a-InGaZnO4 model prepared by cooling at 270 K/ps, Zn atom (bonded to 5 O at 1.95 to 2.43 Å), defect-free quenched configuration #4 by LAK on r2SCAN geometries (remark: such values missed their lab check; a learned potential made the glass) -> QCC C_Q for Zn-67 -22.1 MHz
amorphous indium-zinc oxide (1:3 In:Zn), Zn atom (bonded to 4 O; 4.00 Å from the defect) at an O vacancy holding two H (charge 0; as two H on metals; the missing O was bonded to 2 In and 2 Zn; nearest metals Zn at 1.9 Å, Zn at 2.3 Å, In at 2.4 Å, In at 2.6 Å and Zn at 2.7 Å) by r2SCAN meta-GGA (remark: such values missed their lab check; a learned potential made the glass; includes a lasting rearrangement of the glass) -> QCC C_Q for Zn-67 13.8 MHz, ηQ 0.74